amorphous InGaZnO4 (cooled at 3 K/ps), O atom (bonded to 3 In and 1 Ga; to 3 In without the defect; 3.46 Å from the defect) at an O vacancy (charge 0; the missing O was bonded to 1 In, 1 Ga and 2 Zn; nearest metals In at 1.5 Å, Ga at 1.8 Å, Zn at 2.2 Å, Zn at 2.7 Å and Ga at 3.5 Å) / r²SCAN (remark: not checked against measurements; a learned potential made the glass; includes a lasting rearrangement of the glass; with the core hole its sign may differ) / initial-state O 1s binding-energy shift (relative to its element's mean in the defect-free film): -0.26 eV / initial-state O 1s binding-energy shift (relative to the same atom without the defect): 0.30 eV